Calculations on PtAuAg2Zn4 (#47) with PET-OMat-S (machine-learned potential) (remark: doubtful: it relaxed to a cell whose proportions differ from the given one's by over 8%) yield a volume of 15.8 Å³ per atom.
Calculations on TiNb3Ru4 (#65) with BLYP (remark: doubtful: it includes the strain energy of another functional's geometry) yield an energy of formation of -0.36 eV per atom.